DFT results

Compound  Case  Method  Remark  log10(θ) at adsorption-desorption equilibrium for the intact molecule, 250 °C, reactions ignored
amorphous SiO2 with 4.1 OH per nm²  (dimethylamino)trimethylsilane adsorbed, 1.45 nm² cell, gas at 10 Pa  transition-state theory on HSE06-D3(BJ)//r²SCAN+rVV10  not checked against measurements; one patch of a glass that a learned potential made; the slab has a lower form  -3.6